Simulation summary

HfO2 (Pca21), Al on Hf's site next to interstitial H, charge 0, C1 symmetry by HSE06 at r2SCAN's lattice -> bond length H-O (at the defect) 0.974 Å, distance H···O (to the nearest acceptor that the defect's H faces) 1.841 Å